Formula; Space group; Case; Functional; Remark; Result
Zr4Al3; P6/mmm; Cl in an interstitial position; r2SCAN; "not checked against measurements; a host atom left its site as it relaxed"; "formation energy relative to the most stable Cl site in the extreme Zr-rich limit, where a native defect has zero formation energy 1.69 eV; formation energy relative to the most stable Cl site in the extreme Al-rich limit, where a native defect has zero formation energy 1.09 eV; formation energy above that of the most favorable Cl site, for chemical potentials at the middle of their allowed range 0.80 eV"
Mo3Al; Pm-3n; Cl on Al's site; r2SCAN; not checked against measurements; "formation energy relative to the most stable Cl site in the extreme Mo-rich limit, where a native defect has zero formation energy 0.00 eV; formation energy relative to the most stable Cl site in the extreme Al-rich limit, where a native defect has zero formation energy 1.42 eV; formation energy above that of the most favorable Cl site, for chemical potentials at the middle of their allowed range 0.04 eV"
trigonal Cu₂Al₃; P3̄m1, #164; off-center Cl on the Al site, Al(2d) site; PBEsol; not checked against measurements; "formation energy relative to the most stable Cl site in the extreme Cu-rich limit, where a native defect has zero formation energy 0.00 eV; formation energy relative to the most stable Cl site in the extreme Al-rich limit, where a native defect has zero formation energy 0.63 eV; formation energy above that of the most favorable Cl site, for chemical potentials at the middle of their allowed range 0.30 eV"
Ni2Al3; P-3m1; Cl in an interstitial position; r2SCAN; "not checked against measurements; a host atom left its site as it relaxed"; "formation energy relative to the most stable Cl site in the extreme Ni-rich limit, where a native defect has zero formation energy 0.13 eV; formation energy relative to the most stable Cl site in the extreme Al-rich limit, where a native defect has zero formation energy 1.11 eV; formation energy above that of the most favorable Cl site, for chemical potentials at the middle of their allowed range 0.62 eV"
TiSi2; Fddd; off-center Cl on Ti's site, with a the shortest axis and c the longest; r2SCAN; not checked against measurements; "formation energy relative to the most stable Cl site in the extreme Ti-rich limit, where a native defect has zero formation energy 5.27 eV; formation energy relative to the most stable Cl site in the extreme Si-rich limit, where a native defect has zero formation energy 0.00 eV; formation energy above that of the most favorable Cl site, for chemical potentials at the middle of their allowed range 2.53 eV"
Ru2Si; Pnma; Cl on Ru's site, the 4c Ru site whose nearest neighbor is Si at 2.45 Å; r2SCAN; not checked against measurements; "formation energy relative to the most stable Cl site in the extreme Ru-rich limit, where a native defect has zero formation energy 0.88 eV; formation energy relative to the most stable Cl site in the extreme Si-rich limit, where a native defect has zero formation energy 0.00 eV; formation energy above that of the most favorable Cl site, for chemical potentials at the middle of their allowed range 0.00 eV"
Al3Y; P6_3/mmc; Cl in an interstitial position; r2SCAN; not checked against measurements; "formation energy relative to the most stable Cl site in the extreme Al-rich limit, where a native defect has zero formation energy 0.74 eV; formation energy relative to the most stable Cl site in the extreme Y-rich limit, where a native defect has zero formation energy 1.63 eV; formation energy above that of the most favorable Cl site, for chemical potentials at the middle of their allowed range 1.04 eV"
Al3V; I4/mmm; off-center Cl on V's site, D022 structure; PBEsol; not checked against measurements; "formation energy relative to the most stable Cl site in the extreme Al-rich limit, where a native defect has zero formation energy 0.00 eV; formation energy relative to the most stable Cl site in the extreme V-rich limit, where a native defect has zero formation energy 0.70 eV; formation energy above that of the most favorable Cl site, for chemical potentials at the middle of their allowed range 0.00 eV"
MoSi2; I4/mmm; off-center Cl_Mo; RPBE; not checked against measurements; "formation energy relative to the most stable Cl site in the extreme Mo-rich limit, where a native defect has zero formation energy 5.85 eV; formation energy relative to the most stable Cl site in the extreme Si-rich limit, where a native defect has zero formation energy 0.00 eV; formation energy above that of the most favorable Cl site, for chemical potentials at the middle of their allowed range 1.83 eV"
tetragonal Al₄Ca; I4/mmm, #139; off-center Cl on the Al site, Al site, Wyckoff 4e; PBEsol; "not checked against measurements; a host atom left its site as it relaxed"; "formation energy relative to the most stable Cl site in the extreme Al-rich limit, where a native defect has zero formation energy 0.74 eV; formation energy relative to the most stable Cl site in the extreme Ca-rich limit, where a native defect has zero formation energy 0.00 eV; formation energy above that of the most favorable Cl site, for chemical potentials at the middle of their allowed range 0.00 eV"
Os2Al3; I4/mmm; Cl on Al's site, the 4e Al site; RPBE; not checked against measurements; "formation energy relative to the most stable Cl site in the extreme Os-rich limit, where a native defect has zero formation energy 0.00 eV; formation energy relative to the most stable Cl site in the extreme Al-rich limit, where a native defect has zero formation energy 1.07 eV; formation energy above that of the most favorable Cl site, for chemical potentials at the middle of their allowed range 0.00 eV"
Hf2Si; I4/mcm; substitutional Cl on the Si site; PBEsol; not checked against measurements; "formation energy relative to the most stable Cl site in the extreme Hf-rich limit, where a native defect has zero formation energy 0.00 eV; formation energy relative to the most stable Cl site in the extreme Si-rich limit, where a native defect has zero formation energy 0.83 eV; formation energy above that of the most favorable Cl site, for chemical potentials at the middle of their allowed range 0.00 eV"
Al3Sc; Pm-3m; substitutional Cl on the Al site; PBEsol; not checked against measurements; "formation energy relative to the most stable Cl site in the extreme Al-rich limit, where a native defect has zero formation energy 1.08 eV; formation energy relative to the most stable Cl site in the extreme Sc-rich limit, where a native defect has zero formation energy 0.00 eV; formation energy above that of the most favorable Cl site, for chemical potentials at the middle of their allowed range 0.00 eV"
CaSi; Cmcm; off-center Cl_Ca; r2SCAN; not checked against measurements; "formation energy relative to the most stable Cl site in the extreme Ca-rich limit, where a native defect has zero formation energy 4.39 eV; formation energy relative to the most stable Cl site in the extreme Si-rich limit, where a native defect has zero formation energy 0.00 eV; formation energy above that of the most favorable Cl site, for chemical potentials at the middle of their allowed range 1.81 eV"
Mo3Si; Pm-3n; substitutional Cl on the Si site; PBEsol; not checked against measurements; "formation energy relative to the most stable Cl site in the extreme Mo-rich limit, where a native defect has zero formation energy 0.00 eV; formation energy relative to the most stable Cl site in the extreme Si-rich limit, where a native defect has zero formation energy 2.40 eV; formation energy above that of the most favorable Cl site, for chemical potentials at the middle of their allowed range 0.53 eV"
RuSi; Pm-3m; Cl in an interstitial position; PBEsol; "not checked against measurements; may not be converged with the cell's size"; "formation energy relative to the most stable Cl site in the extreme Ru-rich limit, where a native defect has zero formation energy 5.21 eV; formation energy relative to the most stable Cl site in the extreme Si-rich limit, where a native defect has zero formation energy 4.82 eV; formation energy above that of the most favorable Cl site, for chemical potentials at the middle of their allowed range 4.43 eV"